DFT results

DD-r2SCAN run on β-Si3N4 (P63/m), osmium substitutional on silicon, in its lowest form at each charge (remark: not checked against measurements) finished: transition level above valence band (+1/0) = 2.02 eV, pressure coefficient of the transition level's height above the valence band (+1/0) = 1 meV/GPa, pressure coefficient of the transition level's depth below the conduction band (+1/0) = 13 meV/GPa
LAK on r2SCAN geometries run on amorphous InGaZnO4, O atom (bonded to 2 In, 1 Ga and 1 Zn; 2.03 Å from the defect) at an O vacancy holding two H (charge +2; as one H on metal and a hydroxyl; the missing O was bonded to 2 Ga and 1 Zn; nearest metals Ga at 2.0 Å, Zn at 2.1 Å, Ga at 2.5 Å, Ga at 3.1 Å and In at 3.4 Å) (remark: such values missed their lab check; a learned potential made the glass; the sign means little, as η is near 1) finished: quadrupole coupling C_Q of ¹⁷O = -2.00 MHz
r2SCAN run on Si (Fd-3m), ordered alloy with beryllium at a site fraction x = 1/16 on the silicon sublattice, neutral Si15Be cell of symmetry F-43m, in shear on (111) along [11-2], other stresses relaxed finished: strain normal to the plane (at 1.4% shear strain) = 0.0 %, strain normal to the plane (at 3.5% shear strain) = 0.0 %, strain normal to the plane (at 7% shear strain) = -0.1 %, strain normal to the plane (at 10.5% shear strain) = -0.3 %, strain normal to the plane (at 14% shear strain) = -0.5 %, strain normal to the plane (at 17.5% shear strain) = -0.6 %
ωB97M-V//ωB97X-D3(BJ) run on gaseous MoI4, name: molybdenum tetraiodide (remark: not checked against measurements; unsure, as CCSD(T) disagrees; probably a little low, as the bonds to iodine come out too short) finished: anion vertical detachment energy = 3.61 eV
ωB97X-D3(BJ) run on gaseous Ga(SiMe3)Cl2⁻, doublet, anion of: dichloro(trimethylsilyl)gallium finished: zero-point energy = 3.087 eV
r2SCAN+rVV10 run on one HCl molecule on free-standing monolayer h-BN with a ten-atom hole (two fused rings) whose 8 rim atoms each carry one H, the relaxed defect's two sides differ, and one is called the upper finished: zero-point correction to the energy relative to the free gas (at the transition state for passing through) = 0.043 eV
r2SCAN+rVV10//rev-vdW-DF2 run on elementary step cyclo[CH(O)CHCH2CH2CHCH]* + O* -> cyclo[CH(O)CHCH2CHCHCH]* + OH* on the Ir(111) surface (remark: not checked against measurements) finished: reaction energy (each species adsorbed separately) = -0.49 eV
r2SCAN-D4//ωB97X-D3(BJ) run on gaseous ZrCl(OMe)2, name: chlorodimethoxozirconium (remark: not checked against measurements) finished: vertical ionization energy = 6.67 eV, adiabatic ionization energy = 6.43 eV, vertical electron affinity = 0.34 eV, adiabatic electron affinity = 0.42 eV, anion vertical detachment energy = 0.43 eV
HSE06 (partly with r2SCAN force constants) + T-matrix and Boltzmann transport run on MgO (Fm-3m), B on Mg's site, neutral, 1 unpaired electron, B relaxed off the site, 1e20 defects/cm³ (remark: the same calculation in r2SCAN missed its lab check; leaves out scattering by the defect's spin or reorientation) finished: lattice thermal conductivity at 300 K (with only the defect's mass change) = 52.4 W/(m K), lattice thermal conductivity at 300 K (with only the defect's force-constant change) = 40.0 W/(m K)
PBEsol on r2SCAN+rVV10 geometries run on free-standing (11-20) film of 3 cation layers cut from hexagonal (P-3m1) La2O3, indexed on a 3.9 × 3.9 × 6.1 Å cell, bare (remark: not checked against measurements) finished: surface energy (mean of both faces) = 1.06 J/m², energy relative to the bulk hexagonal (P-3m1) phase = 910.6 meV per cation, magnitude of the difference between its faces' vacuum levels = 0.01 eV
r2SCAN run on amorphous gallium zinc oxide with an atomic Ga:Zn ratio of 1:5, O atom (bonded to 4 Zn; 2.92 Å from the defect) at interstitial H (charge -1; as H on metal; nearest metals Zn at 1.7 Å, Zn at 2.0 Å, Zn at 2.2 Å, Zn at 3.0 Å and Ga at 3.2 Å) (remark: such values missed their lab check; a learned potential made the glass; usually not the lowest form at this charge) finished: quadrupole coupling C_Q of ¹⁷O = 1.54 MHz, field-gradient asymmetry η = 0.70
PBEsol run on Ta-substituted CaTiO3 perovskite (2 Ta replacing Ti, 1 Ca vacancy, 8-f.u. cell), lowest arrangement found, stress-free, space group P1, pseudocubic axes a ≤ b ≤ c (remark: the same calculation in PBEsol on the r2SCAN+rVV10 structure missed its lab check) finished: optical permittivity along a = 5.87, optical permittivity along b = 5.81, optical permittivity along c = 5.74